DFT results

Q: What does r2SCAN+rVV10 give for IrTe6Cl3 (R-3c)?
A: The a-axis lattice thermal conductivity at room temperature (r2SCAN, phonon BTE) is 0.63 W/(m K), the b-axis κl at room temperature obtained by solving the BTE with the r²SCAN functional is 0.63 W/(m K), the r2SCAN BTE lattice thermal conductivity along c at room temperature is 3.08 W/(m K), the cutoff MFP giving half of the total lattice thermal conductivity at room temperature by the BTE with the r2SCAN meta-GGA is 15.5 nm, the directionally averaged lattice thermal conductivity κl at room temperature for a monoisotopic composition (Peierls–Boltzmann equation, r2SCAN) is 1.46 W/(m K) and the Γ_4ph/Γ_total of heat-carrying phonons at room temperature (r2SCAN, BTE) is 19.0 %.

Q: What does Boltzmann equation in r2SCAN give for Ho2SeS2 (Immm)?
A: The r2SCAN BTE coherent share of κ_lat at room temperature is 1.28 %, the κL anisotropy (max/min) at room temperature from the r²SCAN phonon BTE is 1.77, the lattice thermal conductivity along the least conductive direction at room temperature (BTE, r2SCAN) is 4.41 W/(m K), the r2SCAN average phonon linewidth-to-frequency ratio at room temperature is 1.6 % and the mean κ_lat at room temperature obtained by solving the phonon Boltzmann equation with r2SCAN force constants is 6.55 W/(m K).

Task: estimate the HSE result for PtSeS (P3m1).
Answer: calculated minimum vertical gap between the valence and conduction bands 1.17 eV

Q: What does r2SCAN+rVV10 give for a (010)-oriented Cd5Te4S surface (Imm2)?
A: The surface energy per unit area is 0.37 J/m^2.